First-principles data

compound; space group; system; method; remark; result
MgCdSeS; Pmm2; -2.25% biaxial strain in the (001) plane, other dimensions held; r2SCAN+D4; -; "strain energy 12.27 meV per atom; avg. in-plane stress (+ = tension) -4.556 GPa"
orthorhombic V2MoO8; Cmm2; -2% uniaxial deformation along [001]; r2SCAN; -; "strain energy 0.753 meV per atom; uniaxial stress (tension positive) -0.996 GPa"
PdSnF6; R-3; -0.75% biaxial strain in the (0001) plane; PET-MAD-S 1.6 (machine-learned potential); -; "strain energy 0.115 meV per atom; avg. in-plane stress (+ = tension) -0.188 GPa"
monoclinic ordered MgScMo0.5W0.5O4; C2/m; +0.75% uniaxial deformation along [010]; PET-OMat-S (machine-learned potential); "not the ground state; doubtful: it relaxed to a cell whose proportions differ from the given one's by over 8%"; "strain energy 0.386 meV per atom; uniaxial stress (tension positive) 1.294 GPa"
spinel cadmium indate; Fd-3m; -2.4% biaxial strain parallel to (111); SOGGA11; -; "strain energy 12.22 meV per atom; avg. in-plane stress (+ = tension) -5.227 GPa"
MgTe; R3m; -1% biaxial strain in the (0001) plane; mBEEF; -; "strain energy 1.561 meV per atom; avg. in-plane stress (+ = tension) -0.743 GPa"
orthorhombic Cd3STe2; Imm2; -3% biaxial strain parallel to (001); Stillinger-Weber (force field); -; "strain energy 12.34 meV per atom; avg. in-plane stress (+ = tension) -2.179 GPa"
zinc-blende CdTe; F-43m; +2% biaxial strain in the (110) plane, other dimensions held; PET-OMAD-S+D3(BJ) (machine-learned potential); -; "strain energy 7.853 meV per atom; avg. in-plane stress (+ = tension) 1.840 GPa"
Na3InI2Cl4; P-1; +1% biaxial strain in the (001) plane; PBEsol; -; "strain energy 0.505 meV per atom; avg. in-plane stress (+ = tension) 0.274 GPa"
orthorhombic SiO2 (silica); C2221; strained +1.2% in shear between [100] and [010]; non-SCC DFTB (tight binding); -; "strain energy 0.143 meV per atom; shear stress σs 0.277 GPa"
monoclinic AuAlS2; C2/c; +1.5% biaxial (001) strain at constant perpendicular cell length; PET-OMat-S (machine-learned potential); -; "strain energy 5.356 meV per atom; avg. in-plane stress (+ = tension) 2.826 GPa"
SrZnOTe; P63mc; +1.5% biaxial strain in the (10-10) plane, other dimensions held; MACE-MPA-0 (machine-learned potential); -; "strain energy 2.990 meV per atom; avg. in-plane stress (+ = tension) 1.270 GPa"
InAl2As3; Imm2; -3.6% biaxial strain in the (001) plane, other dimensions held; PET-MAD-S 1.6 (machine-learned potential); -; "strain energy 30.26 meV per atom; avg. in-plane stress (+ = tension) -5.926 GPa"
monoclinic MgPb2I6; C2/m; +1.5% uniaxial deformation along [010]; optB88-vdW; -; "strain energy 0.665 meV per atom; uniaxial stress (tension positive) 0.353 GPa"
rhombohedral ordered CdS0.25Se0.25Te0.5; R3m; -0.5% biaxial strain parallel to (0001); Stillinger-Weber (force field); -; "strain energy 0.429 meV per atom; avg. in-plane stress (+ = tension) -0.465 GPa"
trigonal Ga3NAs2; P3m1; +2.4% biaxial strain parallel to (10-10); MACE-MPA-0 (machine-learned potential); -; "strain energy 7.710 meV per atom; avg. in-plane stress (+ = tension) 2.638 GPa"
rhombohedral BaTiO3; R3m; +0.5% uniaxial strain along [11-20]; PET-OMat-S (machine-learned potential); -; "strain energy 0.064 meV per atom; uniaxial stress (tension positive) 0.196 GPa"
rhombohedral ordered GaTe0.5Se0.5; R3m; -1.5% biaxial strain parallel to (0001); rev-vdW-DF2; -; "strain energy 4.039 meV per atom; avg. in-plane stress (+ = tension) -1.415 GPa"
B1 quicklime; -; +0.8% uniaxial deformation along [110]; LDA; -; "strain energy 0.531 meV per atom; uniaxial stress (tension positive) 1.630 GPa"
tetragonal Ga4BAs5; I-4m2; +2% uniaxial deformation along [100]; GFN1-xTB (tight binding); -; "strain energy 2.507 meV per atom; uniaxial stress (tension positive) 1.829 GPa"
cubic double perovskite strontium aluminum niobate; -; +0.5% biaxial strain parallel to (110); PBEsol; -; "strain energy 0.672 meV per atom; avg. in-plane stress (+ = tension) 1.825 GPa"
Ga2Se2Te; I41md; -4.5% biaxial strain in the (110) plane; PBEsol+SOC; -; "strain energy 15.75 meV per atom; avg. in-plane stress (+ = tension) -2.154 GPa"
triclinic In5GaAs3PSb2; P1; -2.4% biaxial strain parallel to (010); PBEsol; -; "strain energy 7.927 meV per atom; avg. in-plane stress (+ = tension) -1.904 GPa"
rhombohedral CsTlO2; R-3m; -2.25% biaxial strain parallel to (0001); LDA; -; "strain energy 10.99 meV per atom; avg. in-plane stress (+ = tension) -4.694 GPa"